Simulation summary

hydrogenated a-Si containing 10 atomic percent hydrogen (represented by H₁₂Si₁₀₈), one Kr atom
functional: PBE0-D3(BJ) on r²SCAN+rVV10 geometries
remark: not checked against measurements; a learned potential made the glass; in some cells a lower path may be missing
median permeation barrier over 5 cells (highest point on the lowest-barrier path through the glass, relative to the free gas): 4.50 eV
activation energy for diffusion, from the most stable site to the top of the easiest path through the glass (median of 5 cells): 4.78 eV

orthorhombic Si₂CN₄ (space group Aea2), Si-site Be
functional: DD-RSH-CAM
spectral width of the emission at T = 300 K (e⁻ capture, initial q = -1): 0.73 eV

AlN, Al-site Ti paired with Al-site Y, charge +1, atom: Y with 5 N at 2.15 to 2.96 Å, part of the defect
functional: r²SCAN
ground-state Bader charge of Y: 1.95 e

Ge4Se3S (space group P-1), Bi on S's site, an ordered alloy, with the pure elements as reservoirs
functional: rev-vdW-DF2 with HSE06 band edges
remark: not checked against measurements
formation energy (EF = Eg/2): 1.76 eV
defect charge state q (EF at midgap): -1 e

amorphous Si₃N₄ terminated with 4.3 F and 4.3 NH per nm², O atom (in O2; bonded to O, and to Si of the surface) of reacted O2 (split into O (on N) and O (on Si)), coverage 0.86 per nm²
functional: r²SCAN ΔSCF on r²SCAN+rVV10 geometries
remark: not checked against measurements; one small patch, and a learned potential made the glass; the surface is metastable, as it has a lower form; other products may be lower
initial-state contribution to the O 1s core-level shift relative to O bonded to 2 H in gas-phase H₂O: 0.60 eV

clean Si(100)-p(2×2) with buckled dimers, Cl atom (bonded to Si of the surface; one of 3 alike) of reacted NbCl5 (split into Cl2Nb (on Si) and 3 × Cl (on Si)), coverage 0.85 per nm²
functional: r²SCAN ΔSCF on r²SCAN+rVV10 geometries
remark: not checked against measurements; other products may be lower
core-level Cl 2p3/2 binding-energy shift relative to Cl bonded to Nb in gaseous NbCl₅, a mean over 5 such atoms: -1.92 eV
ΔEIS(Cl 2p3/2) relative to Cl bonded to Nb in gaseous NbCl₅, averaged over 5 such Cl atoms: -0.55 eV
final-state component of the Cl 2p3/2 core-level shift (CLS) vs. Cl bonded to Nb in gas-phase NbCl₅, mean of 5 such atoms: -1.37 eV

IrO2 (space group P42/mnm), Rh migration by the vacancy mechanism, on Ir's site, paired with a vacancy of Ir
functional: r²SCAN
remark: not checked against measurements
solute–vacancy binding enthalpy at 0 K (positive when the pair is bound): 0.01 eV

Ta(CH₃)₃Cl₂* on Si-terminated TaSi₂(101̄2) precovered with 11.8 Si*/nm², 1.53 nm² cell
functional: RPBE//rev-vdW-DF2
remark: the same calculation in rev-vdW-DF2 missed its lab check on clean surfaces
adsorption energy E_ads (negative = bound): 0.52 eV
coverage-induced change in adsorption energy from the clean surface (positive if weaker): -0.35 eV

4H-SiC (space group P6₃mc), Si-site Be paired with Si-site Ge, 4H polytype, charge -1, spin 1/2, on the hexagonal site of Si and the hexagonal site of Si, about C1 symmetry
functional: PBEsol on HSE06 geometries
total beryllium spin population: 0.05 electrons
total carbon spin population: 0.88 electrons
total germanium spin population: 0.01 electrons
total silicon spin population: 0.06 electrons

interstitial Rh in amorphous Zr₂Al₂O₇, mean over cells' lowest sites
functional: HSE06 on r²SCAN geometries
remark: not checked against measurements; a learned potential made the glass
(+3/+2) level relative to the valence band maximum: 2.02 eV
(+2/+1) level relative to the valence band maximum: 2.44 eV
(+1/-1) level relative to the valence band maximum: 3.78 eV

Mg impurity at the hcp Ru (101̄3)[12̄10] symmetric tilt GB, substituting for Ru, 4.5 solute atoms per nm²
functional: LAK + Landauer transport
remark: the same calculation in r2SCAN missed its lab check on pure metals' clean boundaries; may not be converged
segregation-induced change in GB specific resistance: 0.348 fΩ m²
specific resistance (resistance × area): 0.666 fΩ m²
average reflection probability R: 54.0 %
Landauer G/A: 0.8106 ×10¹⁵ S/m²

reaction Co(CH3CH(CH3)NCHCNCH(CH3)CH3)(iPr-dad)* → Co(iPr-dad)* + CH3CH(CH3)NCHCNCH(CH3)CH3* on Co/Si-terminated CoSi2(110), iPr-dad: 1,4-diisopropyl-1,4-diazabutadiene
functional: optB88-vdW//rev-vdW-DF2
remark: this method puts whole depositions too far uphill
reaction energy E_rxn, non-interacting separate adsorbates: -2.01 eV

amorphous SiO₂ slab bearing 1.4 free OH groups per square nanometer, one impact of a neutral 25 eV O atom, incident along the normal, aimed at a point 0.1 Å from the highest Si atom, on a line that passes 1.28 Å from O at the top and 1.96 Å from H 0.1 Å above the top, slab at 0 K
functional: RPBE molecular dynamics
remark: not checked against measurements; one trajectory, not a mean; a learned potential made the glass
maximum depth d_max of O below the topmost host atom (negative above it): -0.17 angstrom
maximum recoil energy ER,max over slab atoms: 13.65 eV

tetragonal NbAs (space group I4₁md), free-standing 1.13 nm thick (112) film, 10 atomic layers, unlike faces with the top one Nb-terminated, with 3.2 Cl atoms/nm² adsorbed in an ordered layer on the top face, 300 K, current along [1-10], by projection on atomic spheres
functional: r²SCAN
remark: magnetic here, unlike the bulk, perhaps spuriously; functionals differ widely on its moments; very sensitive to the Fermi level
fraction of the ballistic conductance carried by the adsorbed Cl atoms: 1.0 %
fraction of the ballistic conductance carried by layer 1 from the top (Nb): 33.1 %
fraction of the ballistic conductance carried by layer 2 from the top (As): 4.3 %
fraction of the ballistic conductance carried by layer 3 from the top (Nb): 10.3 %
fraction of the ballistic conductance carried by layer 4 from the top (As): 1.1 %
fraction of the ballistic conductance carried by layer 5 from the top (Nb): 8.4 %

HfZrO4 (space group Pc), Y on Zr's site next to interstitial H, polar orthorhombic phase, Hf and Zr in alternate (001) planes, charge +1, spin 1/2, about C1 symmetry, nucleus: Zr with 7 O at 2.07 to 2.20 Å and 1 H at 2.43 Å, 3.2 Å from the atom with the most spin
functional: DD-PBE0 on HSE06 geometries
remark: a lower, rearranged state exists; the isotropic part lacks core polarization
⁹¹Zr anisotropic hyperfine coupling constant b (A∥ = a + 2b): -0.20 MHz

aqueous Ge–Ge bond scission in the Ge model cluster Ge(OH)F₂–GeH₃ by HF, 3 further explicit waters, etchant at 1 mol/L, associative path
functional: ωB97M-V/C-PCM//B3LYP-D4
remark: this method missed its lab check; ωB97M-V's barriers for Ge and SiGe are far above those from measured etch rates
overall free-energy barrier ΔG‡ (25 °C, largest climb from the reactants or any earlier minimum): 201.5 kJ mol⁻¹
common logarithm of the transition-state theory (TST) rate per bond per second in 1 molar etchant at 25 °C: -22.5

gas-phase dissociative ionization e⁻ + Nb(O)Et3 → NbEt3 + O⁺ + 2 e⁻
functional: B2GP-PLYP-D3(BJ)//ωB97X-D3(BJ)
remark: not checked against measurements
0 K thermochemical limit for the reaction: 21.76 eV

HfF4(100), ligand transfer F* + AlCl(CH3)2 → Cl* + AlF(CH3)2, which hands Cl to a top Hf atom (originally bonded to 6 F), 1.52 nm² cell
functional: HSE06-D3(BJ)//r²SCAN+rVV10
remark: r2SCAN+rVV10 missed its lab check on barriers; a higher saddle may lie on the way; a lower path may exist; a more strongly bound state lies off this path
effective barrier including desorption, defined as the largest rise from any state to a later state: 1.74 eV

diffusion of the pair of substitutional Sn and a vacancy on Cu sites along the (211) twin boundary in θ-CuAl2
functional: GGA-PBEsol
remark: not checked against measurements; the defect's lowest form includes an antisite, and might come apart
defect segregation energy with respect to bulk CuAl₂ (negative = bound): -0.61 eV

m-Hf₀.₅Zr₀.₅O₂ (001) slab in vacuum (P21/c, 6 cation layers), Hf and Zr in alternate planes, 2×1 cell, bare, doped with 1 Ge for Hf per 53 Å² cell, dopants in the outermost cation layer at the face with the lower vacuum level before doping
functional: one-shot HSE06 on r²SCAN+rVV10 orbitals and geometries
remark: not checked against measurements; includes a lasting rearrangement of the host; the k-mesh can miss a band edge
IP at the higher-vacuum-level face (pre-doping): 8.28 eV
ionisation potential at the surface with the lower vacuum level before doping: 8.48 eV
χ at the face whose vacuum level was higher before doping: 3.29 eV
χ at the face whose vacuum level was lower before doping: 3.49 eV
calculated bandgap energy (counting any surface states): 4.99 eV

vacant C site near the interface of SiO₂ on 4H-SiC(11̄00), 5.6 Å into the 4H-SiC from interface 1, at a site bonded to 4 Si
functional: HISS
remark: one site in one model; shallow levels aren't counted
q at EF = E_CBM (4H-SiC): -2 e

8-formula-unit CaTiO₃ perovskite supercell with 4 Ba substituted for Ca and 4 Zr for Ti, one quasi-random cell, stress-free, space group P1, pseudocubic axes a ≤ b ≤ c
functional: DFT-LDA
remark: not checked against measurements
length of lattice vector a: 3.934 angstrom
length of lattice vector b: 3.969 angstrom
c lattice parameter: 4.029 angstrom
cell volume per formula unit: 62.91 Å^3

polar orthorhombic (Pca21) HfO2 with Y on 6.25% of the cation sites and compensating vacancies on 1.56% of the O sites, (001) film at +2% biaxial strain, one quasi-random Hf30Y2O63 cell, uniform polarization reversal with the polar and spacer layers swapping roles
functional: HSE06 on r²SCAN+rVV10 geometries
calculated bandgap energy (at the transition state): 5.02 eV

F⁻ attack on Si(SiH₃)₃–H (molecular model of silicon) in water with rupture of the Si–H bond, no further explicit waters, etchant at 1 mol/L, associative path
functional: r²SCAN-D4/SMD//B3LYP-D4
remark: this method missed its lab check; the change with temperature is unreliable; rough, as its top isn't a saddle; with so few waters the barrier may be far off
common logarithm of the transition-state theory (TST) rate per bond per second in 1 molar etchant at 80 °C: -1.8

aqueous Si(OSiH₃)₂(NH₂)-OSiH₃ + H₃PO₄ reaction (Si–O cleavage, silicon oxynitride cluster model), 3 further explicit waters, etchant at 1 mol/L, associative path
functional: ωB97M-V/SMD//B3LYP-D4
remark: this method missed its lab check; no saddle was found, so a constrained structure stands in for it
electronic energy of the second transition state (Si–O bond breaking with hydrogen transfer) with respect to the isolated reactants: -52.9 kJ mol⁻¹

amorphous In₂O₃ (a-In₂O₃), In atom (neighbours O at 2.05, 2.07 and 2.10 Å; H at 1.75 Å; nearest metal In at 3.40 Å; 1.75 Å from the defect) at interstitial H (charge -1; as H on metal; nearest metals In at 1.7 Å, In at 2.2 Å, In at 2.6 Å, In at 2.8 Å and In at 2.9 Å)
functional: HSE06 on r²SCAN geometries
remark: such values missed their lab check, which had only other elements; a learned potential made the glass; usually not the lowest form at this charge
¹¹⁵In C_Q: -244 MHz
ηQ: 0.40

initially bare Rh(111), after adsorbing 12.1 S per nm², 0.75 nm² cell
functional: rev-vdW-DF2//r²SCAN+rVV10
remark: a rebuilt layer, which a real surface needn't reach; r2SCAN+rVV10 missed its lab check on level shifts; r2SCAN+rVV10's magnetism here may be an artefact
WF: 5.03 eV
ΔWF vs. unmodified surface: -0.41 eV

gas-phase dissociation LaH(OiPr)2 → LaH(OiPr) + OiPr
functional: PBE0-D3(BJ)//ωB97X-D3(BJ)
remark: not checked against measurements
bond strength (BDE, 0 K): 4.65 eV

bare TiN(100) surface, surface Ti atom (bonded to 5 N, and to Cl of the adsorbate; 0.1 Å below the adsorbate-free surface's top heavy atom; one of 2 alike) beside the adsorbed product of the step BCl3 → BCl2* + Cl*, coverage 0.86 per nm²
functional: RPBE ΔSCF on r²SCAN+rVV10 geometries
remark: its lab check passed, but had no case like this; its calibration, in a metal, may not carry over; the product may have lower forms
Ti 2p3/2 BE (vs. EF, one-point calibration to experiment): 454.81 eV

GaN, Ga-site Sn paired with interstitial F, charge 0, Cs symmetry, local vibrational mode: the highest of 6, mostly of atoms other than the defect's F
functional: RPBE at r²SCAN's lattice
ω_harm: 801 1/cm

V_O filled by one H in amorphous In-Sn-O, In:Sn = 5:1, charge +1, with H bonded to In at 1.93 Å, In at 2.04 Å, and 2.62 Å from the nearest O
functional: r²SCAN
remark: a learned potential made the glass; this method's wavenumbers just missed their lab check
highest harmonic wavenumber of H: 1242 1/cm
Bader charge of H: -0.49 e

m-HfO₂ (1̄11) slab in vacuum (P21/c, 6 cation layers), bare, doped with 2 N for O and 1 O vacancy per 44 Å² cell, dopants in the second cation layer
functional: r²SCAN+rVV10
remark: not checked against measurements; includes a move of the O vacancy to the surface
average change in bond vectors upon doping, cation layer 1 counted from the surface near the dopants: 0.82 angstrom
average change in bond vectors upon doping, cation layer 2 counted from the surface near the dopants: 0.35 angstrom
average change in bond vectors upon doping, cation layer 3 counted from the surface near the dopants: 0.14 angstrom
average change in bond vectors upon doping, cation layer 4 counted from the surface near the dopants: 0.07 angstrom
average change in bond vectors upon doping, cation layer 5 counted from the surface near the dopants: 0.04 angstrom
average change in bond vectors upon doping, cation layer 6 counted from the surface near the dopants: 0.03 angstrom